Simulation summary

When the band of the symmetric N-H stretch of NH2 bonded to Si (one mode per cell) at the reacting site after the step NH3(g) → NH2* + H* (at the two atoms of one dimer (bare Si and bare Si)) on pristine Si(001)(2×1) (in-plane cell area of 2.4 nm²) is calculated with DFT-PBEsol (remark: not checked against measurements; the product may have lower forms), the infrared band strength per cell for out-of-plane polarisation is 6.9 km/mol.

We ran DFT-PBEsol on the band of the O-H stretch of OH bonded to Hf (one mode per cell) at the reacting site before the step OH* + aniline → NHPh* + H2O on hydroxylated monoclinic HfO2(-111), with 2.3 terminal OH and 2.3 bridging OH per nm² (1.3 nm² cell) (remark: not checked against measurements) and found that its infrared band strength per cell for out-of-plane polarisation is 10 km/mol.

We ran DFT-PBEsol on the band of the symmetric C-H stretch of CH3 bonded to N (4 modes per cell) at the reacting site after the step O-H* + HfCp(NMe2)3 → O-Hf(C5H5)(NMe2)2* + HNMe2 on Q³ α-cristobalite SiO$_{2}$(101) surface (4.9 SiOH nm⁻²) (in-plane cell area of 1.6 nm²) (remark: not checked against measurements; the product may have lower forms) and found that its infrared band strength per cell for out-of-plane polarisation is 40 km/mol.

When the band of the N-H stretch of weakly hydrogen-bonded NH bonded to two Si (one mode per cell) at the reacting site before the step N-H* + SiH3(NiPr2) → N-SiH3* + HNiPr2 on β-Si3N4(0001) with 6.0 NH2 and 6.0 NH per nm² (1.5 nm² cell) is calculated with rev-vdW-DF2 (remark: not checked against measurements), the infrared band strength per cell for out-of-plane polarisation is 12 km/mol.

We ran r²SCAN+rVV10 on the band of the bend of OH bonded to Ga (one mode per cell) at the reacting site after the step H2O(g) → OH* + H* (at an adatom and the nearest rest atom (bare Ga and bare Ga)) on clean GaN(0001)-2×2 with Ga adatoms (in-plane cell area of 1.0 nm²) (remark: not checked against measurements; the product may have lower forms) and found that its infrared band strength per cell for out-of-plane polarisation is 26 km/mol.

When the band of the N-H stretch of hydrogen-bonded NH bonded to three Al (one mode per cell) at the reacting site after the step N-H* + HfCl4 → N-HfCl3* + HCl on AlN(10$\bar{1}$0) with NH$_{2}$ and H coadsorbed one per site on all first-layer Al and N atoms respectively (in-plane cell area of 0.9 nm²) is calculated with DFT-PBEsol (remark: not checked against measurements; the product may have lower forms), the infrared band strength per cell for out-of-plane polarisation is 42 km/mol.

We ran DFT-PBEsol on the band of the Ge-H stretch of GeH bonded to three Ge (one mode per cell) at the reacting site after the step Ge-H* + HfCl4 → Ge-HfCl3* + HCl on H-saturated Ge(100)-2×1 (two H per dimer, one on each Ge) (in-plane cell area of 1.3 nm²) (remark: not checked against measurements; the product may have lower forms; rough, from few k-points) and found that its IR intensity per cell summed over both in-plane directions is 23 km/mol.

When the band of the O-H stretch of hydrogen-bonded OH bonded to two Al (2 modes per cell) at the reacting site before the step O-H* + MoOCl4 → O-MoOCl3* + HCl on α-Al$_{2}$O$_{3}$(0001) (hydroxylated, bridging OH: 15.3 nm⁻²) (in-plane cell area of 1.4 nm²) is calculated with rev-vdW-DF2 (remark: not checked against measurements), the infrared band strength per cell for out-of-plane polarisation is 0.4 km/mol.

We ran DFT-PBEsol on the band of the bend of OH bonded to Si (mixed with the rock of NH2 bonded to Si; the 3rd highest in wavenumber of 3 such; one mode per cell) on a-Si$_{2}$N$_{2}$O surface (1.7 NH$_{2}$ nm⁻², 3.4 OH nm⁻², 3.4 NH nm⁻²) (in-plane cell area of 1.2 nm²) (remark: not checked against measurements; one small patch, and a learned potential made the glass; rough, from few k-points) and found that its IR intensity per cell summed over both in-plane directions is 160 km/mol.